First-principles data

Crystal, Symmetry, Case, Theory, Remark, Result
Al₂Cu, I4/mcm, "freestanding NW (wire axis ∥ [001], D = 0.65 nm), 11 atoms per repeat, as Al7Cu4", r2SCAN, this method missed its lab check on elements' work functions; partly reconstructed from the ideal cut, workfunction ϕ 4.05 eV
initially clean amorphous InGaZnO₄ after adsorption of 7.7 HF/nm², -, 1.16 nm² cell, r2SCAN+rVV10, "a rebuilt layer, which a real surface needn't reach; one patch of a glass that a learned potential made", "mean Bader charge before the modification, lifted surface O bonded to 2 H of the added atoms -1.27 e; mean Bader charge after the modification, lifted surface O bonded to 2 H of the added atoms -1.24 e; avg. O–Zn backbond length, pre-modification (only bonds left intact, raised surface O with 2 added H attached) 1.866 angstrom; ⟨d(O–Zn)⟩ after modification (unbroken back bonds, lifted surface O bound to 2 added H) 2.085 angstrom"
Cu₂CaGe₂, I4/mmm, -, r2SCAN + Boltzmann transport, this method missed its lab check, "ρa(373 K), phonon-limited 15.3 μΩ cm; c-axis phonon-limited resistivity at 373 K 9.24 μΩ cm; direction-averaged phonon-limited resistivity at 373 K 12.6 μΩ cm"
gas-phase reaction CH3NCNCH3 → CH3NCN + CH3, -, -, CCSD(T)//PBE0-D3(BJ), -, molar enthalpy of reaction at 298 K 284.6 kJ mol⁻¹
gaseous RuF6⁻, -, "quartet, anion of: ruthenium hexafluoride", ωB97X-D3(BJ), -, distance from central Ru to ligand F 1.858 angstrom; minimum F-Ru-F angle 90 °; ∠(F–Ru–F)_max 180 °
adsorbed AlHI₂ on Al/Ni-terminated NiAl(110), -, -, rev-vdW-DF2, this method missed its lab check, "energy of adsorption (negative = exothermic) -2.18 eV; E_form (ref. Al(s), HI(g), H₂(g)) -3.61 eV"
H-terminated Si(111) (one H per surface Si atom), -, "etch step (*Si)3Si• + HBr(g) → (*Si)3SiBr + H(g) (the dangling bond taking Br from HBr), 1.15 nm² cell", HSE06-D3(BJ)//r2SCAN+rVV10, "its k-points omit Γ, so the gap may be too wide", "theoretical band gap of the thin slab before the reaction step, including surface states 1.49 eV; pre-reaction highest occupied energy level of the slab with respect to vacuum -5.30 eV; energy of the lowest unoccupied state of the initial slab, referenced to vacuum -3.80 eV; theoretical band gap of the thin slab at the transition state, including surface states 1.80 eV; theoretical post-step slab gap (thin slab, incl. surface states, free of gaseous products) 1.85 eV; top of the slab's occupied states relative to vacuum at the end of the step, with any evolved gas removed -5.50 eV"
the aqueous cleavage of the Si-N bond of SiH(NH2)2-NHSiH3 (a cluster model of hydrogen-rich nitride or polysilazane) by water, -, "3 further explicit waters, in pure water, associative path", PBE0-D3(BJ)/SMD//B3LYP-D4, this method missed its lab check; the change with temperature is unreliable; ωB97M-V's Si-N barriers are far below those from measured etch rates, log10 of the per-bond transition state theory rate in s⁻¹ at 80 °C in pure H2O 1.6; log10 of the per-bond transition state theory rate in s⁻¹ at 160 °C in pure H2O 2.2